transition-state theory on rev-vdW-DF2//r2SCAN+rVV10 (no better than guessing on published processes) gives the initial uptake of pentakis(dimethylamido)tantalum after the inhibitor (dimethylamino)trimethylsilane (100 Pa; a full layer wherever it stays) on clean (111) surface of copper in comparison with amorphous SiO2 bearing 4.1 OH per square nanometer (precursor partial pressure 10 Pa) (remark: this method missed its lab check on sticking probabilities; first steps on ideal surfaces, not a film's selectivity; one patch of a glass that a learned potential made; the slab has a lower form; this approach missed its lab check on selectivity; uptake on Cu(111) may be too high; uptake on SiO2 may be too high) a log10 of the uptake rate on Cu(111) over that on SiO2 (150 °C) of 43.5 and a log10 of the uptake rate on Cu(111) over that on SiO2 (250 °C) of 35.5.